First-principles data

VTa₂N₅ (C2/m, no. 12) | r²SCAN | density: 8.29 g/cm³ | energy above competing phases: 92 meV/atom | cohesive energy: 6.66 eV/atom | states at Fermi level: 0.08 per eV per atom
Hf3TiN5 (Cmc21) | r²SCAN | calculated band gap: 0.00 eV